compound; symmetry; method; remark; formation energy [eV/atom]; measured
Al8CuTiW2; No. 149; HSE06; doubtful: it includes the strain energy of another functional's geometry; -0.10; -
LiScS2; No. 160; PBEsol; -; -1.77; -
PtMo2Ti; No. 216; MS1; -; -0.29; -
SrKSb; No. 216; vdW-DF2; -; -0.85; -
Ag2LiRbTe2; No. 164; MACE-MPA-0 (machine-learned potential); -; -0.63; -
InAlLa2Ba4O2; No. 139; PBEsol; -; -1.21; -
LiAg2Sb; No. 194; PET-OMat-S (machine-learned potential); -; -0.18; -
GaHg2CuTe2S2; No. 5; LDA; doubtful: it includes the strain energy of another functional's geometry; -0.30; -
AlIn5As2Sb4; No. 156; PBEsol+D3(BJ); doubtful: it includes the strain energy of another functional's geometry; -0.02; -
Zn5S3Te2; Imm2; HSE06; doubtful: it includes the strain energy of another functional's geometry; -0.78; -
TiZr2V; F-43m; MACE-MPA-0 (machine-learned potential); -; 0.19; -
Mg5CaAs4; No. 164; PET-MAD-S 1.6 (machine-learned potential); -; -0.95; -
Ta4WMoPt2; Amm2; PBEsol; -; -0.31; -
VTi3Zr2C6; No. 123; optB86b-vdW; doubtful: it includes the strain energy of another functional's geometry; -0.80; -
Al7Cu; No. 2; HSE06; doubtful: it includes the strain energy of another functional's geometry; -0.01; -
AuPd4; No. 71; HSE06; -; -0.05; -
PtNbTa; No. 69; r2SCAN+rVV10; -; -0.46; -
carbon dioxide; No. 9; r2SCAN+D3(BJ); doubtful: it includes the strain energy of another functional's geometry; -0.91; -
Sr3BaLi4P4; No. 12; PET-OMAD-S (machine-learned potential); -; -0.98; -
AlGaIn2P3As; No. 8; HSE06; -; -0.45; -
trichromium silicide; No. 225; r2SCAN+rVV10; doubtful: it includes the strain energy of another functional's geometry; -0.14; Cr3Si (Pm-3n): formation enthalpy -33.7 kcal/mol (298 K)
ordered Mg0.25Zn1.75Si; No. 215; BEEF-vdW; -; 0.10; -
Sn2Ge2STe3; R3m; PET-OMat-S (machine-learned potential); -; -0.21; -
AlNb2C; No. 160; PBEsol; -; -0.58; -